DFT results

Formula, Space group, Case, experiment, Theory, Theoretical band gap [eV]
trigonal Cd₃S₂Te, P3m1, -, -, HSE, 0.76
orthorhombic Al₂RuMnMg₂, Cmmm, -, -, HSE, 0.00
rhombohedral TaNa₇O₆, R3, -, -, HSE, 4.36
zircon-type LuPO4, I41/amd, +1.5% uniaxial strain along [001], unstrained LuPO4 (I41/amd): band gap = 8.3 eV, HSE, 7.93
triclinic Ga₂ZnSeSTe₂, P1, -, -, DD-r2SCANH, 2.43
tetragonal YAsO₂F₂, P-4m2, -, -, r²SCAN, 0.45
monoclinic AuAg₃CsRbP₂, Cm, -, -, HSE, 1.59
rhombohedral Ga₃RuCaLi, R3m, -0.75% equibiaxial strain in (0001), -, HSE, 0.00